crystal & space group & system & method & remark & result \\
\hline
the gas-phase reaction HfCl3(NiPr2) → HfHCl3 + iPrN=CMe2 & - & - & r2SCAN-D4//PBE0-D3(BJ) & not checked against measurements; the saddle lies below the separated products & one-step activation enthalpy at 298 K 164.4 kJ mol⁻¹ \\
[In(HO$_2$)(H$_2$O)$_5$]²⁺(aq) & - & octahedral, singlet, ligand bound by 1 O, protonated at O; ligand, in any protonation state: peroxide & B3LYP-D4/C-PCM with no outer waters & - & maximum harmonic frequency ω$_{max}$ 3797 cm-1 \\
α-Ti & P6$_3$/mmc & Al–vacancy pair moving on the Ti sublattice, path: the lowest for long-range travel within one plane & RPBE & - & migration energy barrier 0.87 eV \\
N/Mo(110) (single adatom) & - & - & RPBE & not checked against measurements & atomic adsorption energy with respect to the isolated atom (negative means binding) -6.488 eV \\
wurtzite Al$_{0.917}$Yb$_{0.083}$N, 180° domain wall, (10$\bar{1}$0) wall plane & - & zigzag inversion domain boundary (IDB*), single random configuration of 216 sites & r2SCAN+rVV10 & not checked against measurements & domain wall energy 201 mJ/m²; mean ΔE$_{DW}$,mig (flat wall, single step) 527 mJ/m² \\
CO$_2$ on an a-InGaZnO$_4$ surface with an OH density of 6.9 nm⁻² & - & associative (non-dissociative) adsorption at 0.86 nm⁻² & r2SCAN+rVV10 & not checked against measurements; one small patch, and a learned potential made the glass; the surface is metastable, as it has a lower form; at best metastable, as a reacted form is lower in r2SCAN+rVV10; a bond of the surface opens & adsorption energy E$_{ads}$ (negative = exothermic) -0.86 eV \\
gas-phase reaction Zn(NEt2)2 → Zn(NHEt)(NEt2) + C2H4 & - & - & ωB97M-V//PBE0-D3(BJ) & not checked against measurements & one-step activation enthalpy at 298 K 267.3 kJ mol⁻¹; Gibbs free energy of activation at 298 K and 1 bar (one step) 264 kJ mol⁻¹; Gibbs free energy of activation at 500 K and 1 bar (one step) 261 kJ mol⁻¹; Gibbs free energy of activation at 700 K and 1 bar (one step) 258 kJ mol⁻¹ \\
interstitial O in a non-crystalline In-Ga-Zn mixed oxide (In:Ga:Zn = 2:1:3 by moles of metal) & - & charge 0, as a peroxide ion, with O bonded to In at 2.09 Å, In at 2.19 Å, and O bonded to In at 2.20 Å, Zn at 2.24 Å & r2SCAN & a learned potential made the glass & internuclear separation of the bonded O–O pair 1.485 Å; highest harmonic vibrational frequency of the defect atoms (host fixed) 850 cm-1; average net Bader charge on that O -0.71 e \\
cubic CdS & F$\bar{4}$3m & Cu in an interstitial position ($\mathrm{Cu_{i}}$) & r2SCAN with HSE06 band edges & a lower state may be missing & maximum stable charge state, q$_{max}$ 1 e; q$_{min}$ (lowest stable charge state) 0.00 e \\
superlattice of alternating (001) layers of rock-salt MgO and BeO & - & 2 and 1 cation planes in turn, stress-free, space group Cc, pseudocubic axes a ≤ b & PBEsol on r2SCAN+rVV10 geometries & not checked against measurements; the rock-salt cell is probably only metastable; functionals give different forms of the rock-salt cell; functionals give different space groups & avg. Mg Born effective charge (BEC, aa component) 1.98 e; mean Born effective charge Z*$_{bb}$ of Mg 1.99 e; mean magnesium Born dynamical charge along c 1.93 e; avg. Be Born effective charge (BEC, aa component) 1.68 e; mean Born effective charge Z*$_{bb}$ of Be 1.88 e; mean beryllium Born dynamical charge along c 2.01 e \\
electron-impact dissociative attachment of TiH$_2$F gas forming TiH$_2$ and F⁻ & - & - & r2SCAN-D4//ωB97X-D3(BJ) & not checked against measurements & thermodynamic threshold (T = 0 K) 3.09 eV \\
tetragonal In & I4/mmm & body-centred tetragonal structure, in tension along [001], other stresses relaxed & r2SCAN & in r2SCAN the structure is unstable, or nearly so, even before it's strained & tensile modulus at low strain 10.8 GPa \\
OsSi & Pm-3m & antisite disorder, long-range order parameter 0.75, where 1 is ordered and 0 random & PBEsol & the lattice partly rebuilt itself on relaxing & ρ 13.7 g cm⁻³; relative volume difference from the pristine crystal with the same number of sites (uncertain by 0.5 percentage points or more) 4.1 % \\
vacuum-separated ZrO$_2$ (011) slab containing 8 cation planes and constructed from the non-centrosymmetric orthorhombic structure (space group Pca2_1) & - & polarization along c, NH$_3$ adsorbed on both sides, 1 per side per 38 Å² surface cell & r2SCAN on r2SCAN+rVV10 geometries & not checked against measurements; it may have no barrier to the lower form; sensitive to the arrangement of H; only metastable & E$_{vac}$ at the face with positive polarisation charge referenced to E$_{vac}$ at the face with negative polarisation charge -1.94 eV \\
1,3-dimethylimidazol-2-ylidene adsorbed on bare RuO2(110) & - & associative (non-dissociative) adsorption at 0.85 nm⁻² & vdW-DF2 & - & min. d(C–Ru), adsorbate C to surface Ru 2.17 Å \\
3C-SiC & F-43m & interstitial Cu & DD-RSH-CAM + a hydrogenic model with r2SCAN's band mass & a lower state may be missing; less sure for a partly filled d or f shell; this method missed its lab check & transition level ε(+/0) measured from the VBM 2.40 eV; transition level ε(+/0) measured down from the CBM 0.04 eV \\
vacant N site at the (21$\bar{3}$0)-oriented 180° domain wall in w-AlN & - & IDB*-type boundary kinked every 2½ cells, advancing by displacement of its kinks, defect in the +3 charge state, 123 Å² of wall per defect & PBEsol on r2SCAN+rVV10 geometries & not checked against measurements & domain-wall propagation barrier in the absence of the defect, at equal wall area 1.397 eV \\
bare Si0.5Ge0.5(100), with buckled dimers (p(2×2)) & - & Cl atom (bonded to Si of the surface) of reacted HCl (split into Cl (on Si) and H (on Ge)), coverage 0.82 per nm² & PBEsol ΔSCF on r2SCAN+rVV10 geometries & not checked against measurements; one random arrangement of the alloy; other products may be lower & Cl 2p3/2 core-electron binding energy shift (ΔCEBE) relative to Cl bound to H in an isolated HCl molecule -3.56 eV \\
hydrogen interstitial close to the amorphous ZrO$_2$/amorphous SiO$_2$ interface & - & z = 4.6 Å into a-ZrO$_2$ (z = 0 at interface 1), nearest bonded atoms 1 O at q = +1 and 3 Zr at q = -1, ε$_F$ = ε$_{VBM}$ of a-ZrO$_2$, μ set by molecular H$_2$ & HSE06 & one site in one model; the H stays a proton, with its electrons on the stack's own atoms; not checked against measurements & E$_{form}$(q = 0) 1.65 eV \\
otherwise H-covered Si(001)-2×1 with unrebonded SB steps & - & reaction SiH2Cl2(g) → SiH2Cl* + Cl* (dissociative adsorption) at two neighbouring atoms of a step's edge (bare Si and bare Si), 4.73 nm² cell & transition-state theory on rev-vdW-DF2//r2SCAN+rVV10 & r2SCAN+rVV10 missed its lab check on barriers; a spin crossing wasn't calculated & log10[k(800 °C)/s⁻¹], starting from the adsorbed state 11.5; log10[k(1000 °C)/s⁻¹], starting from the adsorbed state 11.6 \\
the aqueous cleavage of the Si-Si bond of Si(SiH3)2(OH)-SiH3 (a cluster model of silicon) by NH3 & - & 3 further explicit waters, etchant at 1 mol/L, direct path with no adduct & LC-ωPBE-D3(BJ)/SMD//B3LYP-D4 & this method missed its lab check & Gibbs energy of activation at 25 °C taken as the largest increase from the reactants or any preceding minimum 132.3 kJ mol⁻¹; log10 of the Eyring rate constant per bond (s⁻¹) at 25 °C and 1 M etchant -10.4 \\
isolated neutral Ca–Se atom pair & - & lowest-energy state found, with respect to the isolated atoms & scalar-relativistic MP2 & not checked against measurements & potential energy of interaction with the atoms 0.9 Å apart 182.1 eV; potential energy of interaction with the atoms 1 Å apart 120.3 eV; potential energy of interaction with the atoms 1.1 Å apart 79.34 eV; potential energy of interaction with the atoms 1.2 Å apart 52.40 eV; potential energy of interaction with the atoms 1.4 Å apart 24.29 eV; potential energy of interaction with the atoms 1.5 Å apart 16.40 eV \\
gaseous RhS2 & - & name: rhodium disulfide & ωB97M-V without VV10//ωB97X-D3(BJ) & a ground state's spin is unsure; a species has a lower, rearranged form & μ 2.52 D \\
HCl at the clean hexagonal La$_2$O$_3$(0001) surface & - & coverage 0.83 per nm², reacted: split into Cl (on La) and H (on O), 1 Cl-H bond opened & ωB97M-V//r2SCAN+rVV10 & not checked against measurements; other products may be lower & energy of reactive adsorption from the gas phase, negative for exothermic adsorption -1.97 eV \\